{"compound": "hydroxylated (0001) surface of α-Al2O3 with a bridging OH density of 15.3 nm⁻²", "system": "Co atom (in C5H5Co; bonded to 5 C, and to 3 O of the surface) of the adsorbed product of the step O-H* + CoCp2 → O-Co(C5H5)* + CpH, surface coverage 0.73 nm⁻²", "method": "PBEsol ΔSCF on r²SCAN+rVV10 geometries", "remark": "its lab check passed, but had no case like this; the program warned about the relaxation's electronic state; its calibration, in a metal, may not carry over; the product may have lower forms; less sure, as electrons probably drifted into a level that the hole pulls down; about the mean of a spin-split line; functionals disagree widely; less sure for a transition metal in a compound", "BE(Co 2p3/2) relative to E_vac of the surface prior to adsorption (single-line experimental calibration) [eV]": 783.56}
{"compound": "V_O–2H complex near the Al2O3/As-terminated In0.5Ga0.5As(001) interface", "system": "depth 1.0 Å into a-Al2O3 above interface 1, the upper In0.5Ga0.5As(001) face with As termination", "method": "r2SCAN", "remark": "one site in one model; includes a wider rearrangement of the stack; not checked against measurements", "passivation energy referenced to molecular H2 (negative = exothermic, E_F at mid-gap of In0.5Ga0.5As) [eV]": 0.12}
{"compound": "indium gallium oxide (amorphous, 2 In per 1 Ga)", "system": "In atom (bonded to 6 O; 3.98 Å from the defect) at an O vacancy holding one H (charge -1; as H on metal; the missing O was bonded to 4 In; nearest metals In at 2.1 Å, In at 2.2 Å, In at 2.3 Å, In at 2.4 Å and Ga at 2.7 Å)", "method": "LAK on r²SCAN geometries", "remark": "such values missed their lab check, which had only other elements; a learned potential made the glass; it may ionize in a larger cell; metals trap two of the electrons, and in HSE06 such forms are almost never as stable as charge +1", "¹¹⁵In NMR quadrupolar coupling parameter C_Q [MHz]": -184}
{"compound": "aluminium nitride", "system": "Sc_Al-Zr_Al pair, charge 0, spin 1/2, about C1 symmetry, nucleus: Al with 4 N at 1.84 to 1.91 Å, 5.35 Å from the atom with the most spin", "method": "PBEsol on HSE06 geometries", "remark": "the isotropic part lacks core polarization", "²⁷Al isotropic hyperfine coupling constant [MHz]": 18.2, "b(²⁷Al) = (A_∥ − A_iso)/2 [MHz]": 0.66}
{"compound": "gallium monoarsenide", "system": "Ga_As-O_As pair, energetically preferred configuration in each charge state", "method": "DD-r²SCAN", "remark": "the spin is unsure", "(+/0) thermodynamic transition level above the valence band edge [eV]": 0.24, "pressure coefficient of the (+1/0) transition level relative to the valence band maximum [meV/GPa]": -6, "pressure coefficient of the depth of the (+1/0) charge transition level below the conduction band edge [meV/GPa]": 119}
{"compound": "gas-phase oxidative addition Ir(MeCp) + SiHCl3 → IrH(SiCl3)(MeCp)", "method": "ωB97X-D3(BJ)", "q(Ir) (Hirshfeld, reactant 1) [e]": 0.03, "Si–H interatomic distance for the bond undergoing reaction in the second reactant [Å]": 1.47, "Si-H Mayer BO (reacting bond, reactant 2)": 0.94, "Hirshfeld charge of the silicon atom in the second reactant [e]": 0.35}
{"compound": "α-cristobalite SiO2(101) with 4.9 single silanols per nm²", "system": "reaction O-GaMe2* + N2O → O-GaMe(OMe)* + N2 (oxidant's insertion; following O-H* + GaMe3 → O-GaMe2* + CH4; the grafted Ga is bonded to one O and one OH of the surface), 1.63 nm² cell", "method": "transition-state theory on HSE06-D3(BJ)//r²SCAN+rVV10 with a CCSD(T) cluster correction", "remark": "not checked against measurements", "base-10 logarithm of the forward reaction rate (s⁻¹ per vacant site) for the gaseous reactant at 1 Torr and 100 °C": -21.9, "base-10 logarithm of the forward reaction rate (s⁻¹ per vacant site) for the gaseous reactant at 1 Torr and 200 °C": -16.6, "base-10 logarithm of the forward reaction rate (s⁻¹ per vacant site) for the gaseous reactant at 1 Torr and 300 °C": -13.2, "base-10 logarithm of the forward reaction rate (s⁻¹ per vacant site) for the gaseous reactant at 1 Torr and 400 °C": -10.7, "log10(k_f/s⁻¹) at 100 °C starting from the adsorbed pre-reaction complex": -15.2, "log10(k_f/s⁻¹) at 200 °C starting from the adsorbed pre-reaction complex": -9.4}
{"compound": "Ta", "space_group": "Im-3m", "system": "Mo on Ta's site at the 1/2⟨111⟩ screw dislocation, Burgers vector 1/2⟨111⟩, line along ⟨111⟩, one defect per 8.5 Å of line", "method": "PBEsol", "d_NN(Mo) at the dislocation core [Å]": 2.72, "Löwdin charge on Mo at the dislocation core [e]": 0.09, "distance from the dislocation core center to the most stable site [Å]": 5.8, "excess Voronoi volume of the lowest-energy site, evaluated in the undecorated dislocation core [%]": -0.3}
{"compound": "4H-carborundum", "system": "As_Si-Be_Si pair, energetically preferred configuration in each charge state", "method": "HSE06", "remark": "not checked against measurements", "relaxation volume in charge state -1 with the Fermi level at the valence band maximum [Å³]": 0.8, "relaxation volume at charge -1, Fermi level at the bottom of the conduction band [Å³]": 0.4, "formation energy shift per percent of tensile biaxial (001) strain, q = -1, at E_F = E_V [meV/%]": 11, "strain coefficient of the formation energy for uniaxial stress along [100], tension positive, charge state q = -1, E_F = VBM [meV/%]": 4}
{"compound": "amorphous Al2O3 on β-Ga2O3(-201)", "system": "O vacancy (charge 0; 6.0 Å into the β-Ga2O3 from the interface; nearest its centre are Ga at 1.5 Å, Ga at 2.0 Å and Ga at 2.1 Å) in a stack", "method": "PBEsol on HSE06 geometries", "remark": "atoms' shifts narrowly missed their lab check; one small model of the interface; the glass has partly ordered", "initial-state contribution to the defect-induced Ga 2p binding-energy shift of an atom 1.5 Å from the defect's center [eV]": -0.07, "initial-state contribution to the defect-induced Ga 2p binding-energy shift of an atom 2.0 Å from the defect's center [eV]": 0.36, "initial-state contribution to the defect-induced Ga 2p binding-energy shift of an atom 2.1 Å from the defect's center [eV]": 0.38, "initial-state contribution to the defect-induced Ga 2p binding-energy shift of an atom 2.2 Å from the defect's center [eV]": 0.38, "initial-state contribution to the defect-induced O 1s binding-energy shift of an atom 2.5 Å from the defect's center [eV]": 0.36, "initial-state contribution to the defect-induced O 1s binding-energy shift ΔE_B, averaged over 2 atoms at a distance of 2.6 Å from the defect center [eV]": 0.31}
{"compound": "pristine Ru(0001)", "system": "band of the rock of CH3 bonded to N (mixed with the Ta-N stretch of N bonded to two C, Ru and Ta; the 4th highest in wavenumber of 4 such; one mode per cell) at the reacting site after the step Ta(NMe2)5 → Ta(NMe2)4* + NMe2*, cell area 1.0 nm²", "method": "PBEsol", "remark": "such values missed their lab check in r2SCAN+rVV10; another conformer than in r2SCAN+rVV10; the product may have lower forms", "band position (harmonic approximation) [cm⁻¹]": 537}
{"compound": "hafnium zirconate", "space_group": "Pc", "system": "W_Hf, polar orthorhombic phase, Hf and Zr in alternate (001) planes, charge -1, spin 3/2, about C1 symmetry, nucleus: Zr with 7 O at 2.05 to 2.24 Å, 3.41 Å from the atom with the most spin", "method": "PBEsol on HSE06 geometries", "remark": "hardly checked against measurements for such a metal; the isotropic part is numerically unsure by about 3 MHz; the isotropic part lacks core polarization", "⁹¹Zr isotropic hyperfine coupling constant [MHz]": -6.20}